First-principles data

Q: What does r²SCAN+rVV10 give for CaN2I2 [C2/m, no. 12]?
A: The average volume per atom is 34 Å³/atom.

Task: estimate the r2SCAN result for La2RuAl3 [P6_3/mmc, no. 194].
Answer: average volume per atom 21 Å³/atom

Task: estimate the r²SCAN+rVV10 result for Cs3Tl2Br7 [I4/mmm, no. 139].
Answer: average volume per atom 40 Å³/atom

Task: estimate the r²SCAN+U+rVV10 result for Cs3InCr2Cl9 [P-3m1, no. 164].
Answer: average volume per atom 27 Å³/atom

Q: What does r²SCAN+U give for MgFeRhO4 [P4_122, no. 91]?
A: The average volume per atom is 11 Å³/atom.

Task: estimate the r2SCAN result for YRuGa2 [P21/m].
Answer: average volume per atom 18 Å³/atom

Q: What does r2SCAN give for Na2BSO4F3 [P-1, no. 2]?
A: The average volume per atom is 12 Å³/atom.

Q: What does r²SCAN+rVV10 give for Y3TiBi5 [P6_3/mcm, no. 193]?
A: The average volume per atom is 27 Å³/atom.